compound, symmetry, functional, remark, directional harmonic mean hole mass ⟨1/mh*⟩⁻¹ [mₑ]
AuKS2, P4/mbm, r2SCAN, -, 2.178
KInS, P21/m, r2SCAN+rVV10+SOC, -, 0.461
Li5RbO6, Imm2, vdW-DF2, -, 3.218
BaAs2P, C2/m, PBEsol, doubtful: the gap is so narrow that the bands may be inverted, 0.383